GaAlB2N4 (space group R3m) by GGA-PBEsol -> incompressibility 252 GPa
NbW$_3$S$_7$Se (space group P3m1, #156) by GFN1-xTB (tight binding) -> incompressibility 59 GPa
CuW$_2$O$_6$ (copper tungsten oxide) (space group Fm$\bar{3}$m, #225) by PET-OMAD-S (machine-learned potential) -> incompressibility 236 GPa
ScBiSe2Te (space group R3m) by PBE+D3(BJ) -> incompressibility 41 GPa